- Al [Fm-3m], in shear on (001) along [110], other stresses relaxed: r2SCAN bond length d of the most stretched Al–Al pair at a shear strain of 0% 2.820 Å, bond length d of the most stretched Al–Al pair at a shear strain of 1.4% 2.835 Å, bond length d of the most stretched Al–Al pair at a shear strain of 3.5% 2.858 Å, bond length d of the most stretched Al–Al pair at a shear strain of 7% 2.900 Å, bond length d of the most stretched Al–Al pair at a shear strain of 10.5% 2.947 Å, bond length d of the most stretched Al–Al pair at a shear strain of 14% 2.998 Å